DFT results

gas-phase dissociative ionization e⁻ + SiCl2(OiPr) → SiCl2⁺ + OiPr + 2 e⁻ by r2SCAN-D4//ωB97X-D3(BJ) (remark: not checked against measurements) -> thermochemical threshold energy at 0 K 12.55 eV
amorphous mixed oxide of indium, gallium and zinc in the atomic proportions 3:1:2, O atom (bonded to 3 In and 1 Ga; 3.83 Å from the defect) at interstitial H (charge +1; as a hydroxyl; nearest metals Zn at 2.3 Å, Ga at 2.4 Å, Zn at 2.7 Å, In at 2.8 Å and Ga at 2.9 Å) by r²SCAN (remark: such values missed their lab check; a learned potential made the glass; the sign means little, as η is near 1) -> quadrupole coupling C_Q of ¹⁷O -3.44 MHz, field-gradient asymmetry η 0.91
Ru(0001) (clean surface), reaction [C6H17N2Si]* + Ru(PhEt)(Et-chd) → [C6H17N2Si]Ru(PhEt)* + Et-chd (Ru(PhEt)(Et-chd) = (1-ethyl-1,4-cyclohexadiene)(ethylbenzene)ruthenium) at a full inhibitor layer of bis(dimethylamino)dimethylsilane (bound by SiMe2(NMe2)2 → SiC6H17N2* + ½ H2; 1.9 per nm²), surface cell area 1.57 nm² by r2SCAN+rVV10 (remark: not checked against measurements; the separated products may be too high) -> reaction energy (from the separated reactants to the separated products) 1.84 eV
TaO(OH)$_2$-NHTaO(OH)$_2$ + H2O reaction (aq, Ta–N cleavage, cluster model of oxidized Ta nitride surface), hydrolytic cleavage in neat water with 3 additional explicit waters by r2SCAN-D4/SMD//B3LYP-D4 (remark: this method missed its lab check; the change with temperature is unreliable; the metal has fewer neighbors than in many solids, so may react far more easily than its film; the metal may hold too few waters; ωB97M-V's barriers on metals are below measured ones; forms with a further bridge, which can be much lower, were left out) -> log10 of the Eyring rate per bond in s⁻¹ (80 °C, in pure water) 6.7, log10 of the Eyring rate per bond in s⁻¹ (160 °C, in pure water) 7.9
La/Ta co-substituted HfO$_2$ (monoclinic, P21/c) with cation fractions of 3.12% and 3.12%, respectively, zero stress, one Hf$_{30}$LaTaO$_{64}$ special quasirandom structure (SQS) by PBEsol -> mean static permittivity (at fixed strain) 18.9, lowest principal static permittivity (at fixed strain) 15.4, middle principal static permittivity (at fixed strain) 19.6, highest principal static permittivity (at fixed strain) 21.8
upward diffusion of subsurface oxygen at the Al/Ir-terminated (110) facet of IrAl, from the preferred subsurface site in the top 2.15 Å to the preferred adsorption site, at 2.0 O atoms per nm² by RPBE on rescaled rev-vdW-DF2 geometries (remark: not checked against measurements) -> overall barrier (without zero-point energy) 0.18 eV
polar o-HfO$_2$ with 3.12% of the cations replaced by Ba and 1.56% of the O sites left vacant as compensation, Hf$_{31}$BaO$_{63}$ SQS (one configuration), (111) film strained biaxially by +3%, collective polarization reversal, anions crossing the cation planes, Pbcm-mediated by r2SCAN+rVV10 -> mean travel of the anions relative to the cations 0.781 Å, effective charge of an anion over its travel -2.06 e
elementary step SiN(CH$_3$)$_2$* + * → N(CH$_3$)$_2$* + Si* on Mo(321) by rev-vdW-DF2 (remark: this method missed its lab check) -> activation barrier from the adsorbed reactant 0.45 eV
porous organosilica glass (SiCOH) with Me/Si = 2/3 (simulation cell: Si$_{27}$C$_{18}$O$_{45}$H$_{54}$), reaction Si-O + H2 → Si-H + H-O of one molecule with one Si-O bond, reactant complex at a single typical site: bond length 1.63 Å, Si under attack with 3 O and 1 C neighbors, departing O with 2 Si neighbors and a bond angle of 133° by r2SCAN+rVV10 (remark: the glass is a bond-switching model) -> Bader charge of the attacked Si 3.15 e, Bader charge of the leaving O -1.64 e, Bader charge of the molecule's attacking H 0.00 e, Bader charge of the transferred H 0.00 e
isolated neutral He–Ar diatomic system, lowest-lying state found, unrestricted orbitals by scalar-relativistic r2SCAN -> net number of unpaired spins (0.05 Å apart) 0.00, net number of unpaired spins (0.15 Å apart) 2, net number of unpaired spins (0.2 Å apart) 2, net number of unpaired spins (0.25 Å apart) 0.00, net number of unpaired spins (0.3 Å apart) 0.00, net number of unpaired spins (0.35 Å apart) 0.00
zinc-blende SiGe [F-43m], interstitial Ge, an ordered alloy, charge 0, atom: Si with 4 Ge at 2.38 to 2.57 Å and 3 Si at 2.89 to 2.93 Å, part of the defect by PBEsol ΔSCF on r2SCAN geometries (remark: such values missed their lab check; metastable, as the same atoms form a lower defect; one k-point can split like atoms by about 0.3 eV; the frozen core may make Si's shifts 10 to 20% too large) -> core-level Si 2p binding-energy shift (relative to the perfect crystal) -0.15 eV
amorphous mixed oxide of indium, gallium and zinc in the atomic proportions 1:3:2, O atom (bonded to 2 Ga and 1 Zn; 3.41 Å from the defect) at an O vacancy holding one H (charge -1; as H on metal; the missing O was bonded to 2 Ga and 1 Zn; nearest metals Zn at 1.2 Å, Ga at 1.8 Å, Ga at 2.2 Å, Zn at 3.1 Å and Zn at 3.6 Å) by LAK on r2SCAN geometries (remark: such values missed their lab check; a learned potential made the glass; metals trap two of the electrons, and in HSE06 such forms are almost never as stable as charge +1; includes a lasting rearrangement of the glass) -> quadrupole coupling C_Q of ¹⁷O 4.62 MHz
gas-phase reaction e + TeBr(NH$_2$) → NH$_2$⁺ + TeBr + 2e by CCSD(T)//ωB97X-D3(BJ) (remark: not checked against measurements) -> thermochemical threshold energy at 0 K 13.42 eV
hydrogenated amorphous silicon carbon nitride (SiCN:H) with 21 at.% H (model composition Si$_{46}$N$_{32}$C$_{26}$H$_{28}$), reaction Si-C + NH3 → Si-NH2 + H-C of one molecule with one Si-C bond, one bond chosen as representative, 1.88 Å long, coordination 2 N + 2 C at the attacked Si and 1 H + 3 Si at the leaving C, angles to the bond at that C 109°, 114°, 116° by PBE0-D3(BJ) on r2SCAN+rVV10 geometries (remark: the glass is a bond-switching model; this glass's gap and easiest reactions may be those of defects) -> calculated gap of the cell at Γ (before the molecule comes) 3.19 eV, calculated gap of the cell at Γ (with the molecule beside it, before it reacts) 3.19 eV, calculated gap of the cell at Γ (at the transition state) 3.19 eV, calculated gap of the cell at Γ (in the product) 3.19 eV
gas-phase dissociative ionization e⁻ + SiMe(OH) → SiMe⁺ + OH + 2 e⁻ by PBE0-D3(BJ)//ωB97X-D3(BJ) (remark: not checked against measurements) -> thermochemical threshold energy at 0 K 12.15 eV
amorphous InGaZnO4 (cooled at 270 K/ps), Ga atom (bonded to 4 O; 3.06 Å from the defect) at an O vacancy (charge +2; the missing O was bonded to 1 Ga and 2 Zn; nearest metals Ga at 2.0 Å, Ga at 3.0 Å, Zn at 3.0 Å, Zn at 3.0 Å and Ga at 3.1 Å) by LAK on r2SCAN geometries (remark: such values missed their lab check; a learned potential made the glass; includes a lasting rearrangement of the glass) -> quadrupole coupling C_Q of ⁷¹Ga 25.7 MHz
2H-tungsten disulphide, N$_{\mathrm{S}}$ by DD-RSH-CAM -> distance from the N atom to its nearest neighbour, W (charge 0) 2.00 Å, displacement of the N atom from the lattice site (charge 0) 0.53 Å, distance from the N atom to its nearest neighbour, W (charge -1) 2.02 Å, displacement of the N atom from the lattice site (charge -1) 0.50 Å
originally adsorbate-free NiSi(010) (space group setting Pnma, shortest cell edge b) after an uptake of 28.3 H atoms/nm², removal of one surface atom as Ni(g), 1.13 nm² supercell by RPBE//r2SCAN+rVV10 (remark: not checked against measurements; a rebuilt layer, which a real surface needn't reach; an upper bound; the starting surface has a lower form) -> removal energy (at the easiest site found, with any ligands taken from the surface) 4.77 eV
gaseous SbH2Et, name: ethyldihydridoantimony by ωB97M-V without VV10//ωB97X-D3(BJ) (remark: not checked against measurements) -> mean static electronic polarizability 10.6 Å³
an isolated pair of neutral Ga and Tl atoms, lowest electronic state found, relative to the separate atoms by scalar-relativistic Hartree-Fock (remark: not checked against measurements) -> interaction energy (0.35 Å apart) 8710.1 eV, interaction energy (0.4 Å apart) 5989.9 eV, interaction energy (0.45 Å apart) 4238.8 eV, interaction energy (0.5 Å apart) 3036.8 eV, interaction energy (0.6 Å apart) 1598.3 eV, interaction energy (0.7 Å apart) 901.0 eV
TiN [Fm-3m], interstitial H, another low site, H next to 1 N, 1.00 Å from the nearest ideal N site by RPBE on rescaled r2SCAN geometries (remark: not checked against measurements) -> relative energy (above r2SCAN's most stable site, which has H next to 4 Ti and 4 N; without zero-point energy) 0.03 eV
gas-phase dissociative electron attachment e⁻ + tmeda → (CH3)2NCH2CH2N(CH2)CH3 + H⁻, parent molecule: tetramethylethylenediamine by CCSD(T)//ωB97X-D3(BJ) (remark: not checked against measurements) -> thermochemical threshold energy at 0 K 3.18 eV
SiO$_2$(101) (α-cristobalite, single SiOH: 4.9 nm⁻²), N atom (in C3H10N, which has no bond to the surface; bonded to 2 H and 2 C; donating 2 H bonds to O) of reacted HNEtMe (turned into C3H10N (with H from the slab, with no bond to the surface)), coverage 0.61 × 10¹⁴ cm⁻² by PBEsol ΔSCF on r2SCAN+rVV10 geometries (remark: not checked against measurements; other products may be lower) -> core-level N 1s binding-energy shift (relative to N bonded to H and 2 C in gaseous HNEtMe) 2.10 eV
beta-trisilicon tetranitride, Ag$_{\mathrm{i}}$, spin-polarized, total moment 0 μB at charge state -1 and 1 μB at charge state -2 by HSE06 (remark: one charge is never the lowest (negative U); such energies were too low in their lab check) -> vertical photoionization energy (electron release from charge -2) 1.86 eV, vertical emission energy if radiative (hole capture at charge -2) 3.91 eV